Computed values

With transition-state theory on rev-vdW-DF2//r²SCAN+rVV10 (no better than guessing on published processes), we obtain for the initial uptake of isopropoxodimethylaluminium with no inhibitor on clean Cu(111) compared with amorphous SiO2 with an OH density of 4.1 nm⁻² (precursor partial pressure 10 Pa) (remark: this method missed its lab check on sticking probabilities; first steps on ideal surfaces, not a film's selectivity; one patch of a glass that a learned potential made; the reference surface relaxed to a lower form; the slab has a lower form; this approach missed its lab check on selectivity; uptake on Cu(111) may be too high; uptake on SiO2 may be too high) a lg of the substrate-to-substrate uptake rate ratio, Cu(111) divided by SiO2, T = 150 °C of -0.4.
With r2SCAN meta-GGA, we obtain for an In atom (bonded to 5 O; to 6 O without the defect; 2.44 Å from the defect) at an O vacancy (charge 0; the missing O was bonded to 4 In; nearest metals In at 2.2 Å, In at 2.2 Å, In at 2.4 Å, In at 2.4 Å and In at 3.1 Å) in a-InGaZnO (In:Ga:Zn = 4:2:3) (remark: not checked against measurements; a learned potential made the glass; with the core hole its sign may differ) an In 1s XPS binding energy shift (initial-state approximation) referenced to the mean of all In sites in the defect-free film of -0.20 eV and an initial-state In 1s core-level binding energy shift relative to the same atom in the defect-free structure of -0.26 eV.
Calculations on the Si + Os system (two neutral atoms in free space) (lowest electronic state found, relative to the separated-atom limit) with scalar-relativistic ωB97M-V (remark: not checked against measurements) yield an interatomic potential at 0.25 Å of 9915.1 eV, an interatomic potential at 0.3 Å of 6324.6 eV, an interatomic potential at 0.35 Å of 4241.2 eV, an interatomic potential at 0.4 Å of 2951.6 eV, an interatomic potential at 0.45 Å of 2096.1 eV and an interatomic potential at 0.5 Å of 1510.9 eV.
With r²SCAN+rVV10, we obtain for C on S's site beside C on S's site in the same plane in free-standing monolayer 2H-MoS2 a favoured charge state q for EF in the middle of the gap of 0.00 e.